When orthorhombic BaBiCuS3 (Cmcm) (in the unit cell of BaYCuS3) is calculated with PBEsol, the calculated E_gap is 1.78 eV.

When trigonal MgPb5Se3Te3 (P3m1) is calculated with r²SCAN, the calculated lowest direct bandgap is 0.920 eV.

When hexagonal CIn2Mo2 (P63/mmc) is calculated with PBEsol, the heat of formation is -0.08 eV/atom.

When A15 SnV3 (Pm-3n) is calculated with WC, the average DOS within approximately ±0.2 eV of the Fermi level is 1.625 states/eV per atom.